We ran r2SCAN on Cu5InP in P4/mmm and found that its density of states within about 0.2 eV of the Fermi energy is 0.265 states/eV per atom.

When Rb2PdF5 in P4/mmm (-2.4% biaxial strain in the (100) plane) is calculated with rev-vdW-DF2 (remark: doubtful: the average over energy may be far from the value at the Fermi level itself, and can even change the other way), the density of states within about 0.2 eV of the Fermi energy is 0.087 states/eV per atom.

When Sr2ZnGa3 in Cm is calculated with HSE03, the density of states within about 0.2 eV of the Fermi energy is 0.304 states/eV per atom.

We ran HSE12 on ordered Ba₀.₅Sr₀.₅ZnSn in No. 164 (remark: doubtful: the k-mesh, or the interpolation on it, may be too coarse) and found that its density of states within about 0.2 eV of the Fermi energy is 0.114 states/eV per atom.

We ran HISS on VMn2 in I4/mmm and found that its density of states within about 0.2 eV of the Fermi energy is 0.519 states/eV per atom, its Fermi velocity averaged over the Fermi surface is 4.535 10⁵ m/s, its Voigt–Reuss–Hill shear modulus is 178.4 GPa, its Young's modulus (Voigt–Reuss–Hill average) is 435.3 GPa, its c11 is 555.8 GPa and its c12 is 112.2 GPa.

When TiSeTe in C2/m (on the lattice of HfSeTe) is calculated with rVV10, the density of states within about 0.2 eV of the Fermi energy is 0.424 states/eV per atom.

In experiments on unstrained Fe0.5Ni0.5 (alloy, Fm-3m), the ordered moment is 2.6 μB (for Fe, neutron diffraction and magnetometry). When L10 FeNi (+0.5% biaxial strain in the (110) plane) is calculated with PBEsol, the density of states within about 0.2 eV of the Fermi energy is 0.632 states/eV per atom, the spin polarization ratio near the Fermi energy is -31.50 %, the maximum site-projected spin moment is 2.599 μ_B, the ΔE vs. the undeformed cell is 0.425 meV/atom and the avg. in-plane stress (+ = tension) is 1.170 GPa.

When AuSc₂Zr₂ in No. 139 is calculated with HSE06, the density of states within about 0.2 eV of the Fermi energy is 1.034 states/eV per atom.

When TaW2Ru in C2/m is calculated with r2SCAN+rVV10+SOC, the density of states within about 0.2 eV of the Fermi energy is 0.696 states/eV per atom and the Fermi velocity averaged over the Fermi surface is 4.884 10⁵ m/s.

We ran HSE06 on LaAu2Cd2 in I4/mmm and found that its density of states within about 0.2 eV of the Fermi energy is 0.455 states/eV per atom.

We ran r2SCAN on HfP₂V₃ in No. 107 (+1.5% biaxial strain in the (110) plane) and found that its density of states within about 0.2 eV of the Fermi energy is 0.743 states/eV per atom, its ΔE vs. the undeformed cell is 8.838 meV/atom and its avg. in-plane stress (+ = tension) is 6.506 GPa.

When AgCa₂Cd in No. 123 is calculated with r2SCAN, the density of states within about 0.2 eV of the Fermi energy is 0.724 states/eV per atom, the directionally averaged bare plasma frequency is 6.206 eV, the intraband plasma frequency ωp (E ∥ ab) is 6.304 eV, the intraband plasma energy for polarisation parallel to the c axis is 6.005 eV, the bulk resistivity × MFP, directional mean is 10.28 10⁻¹⁶ Ω m² and the ρλ perpendicular to the c-axis is 10.15 10⁻¹⁶ Ω m².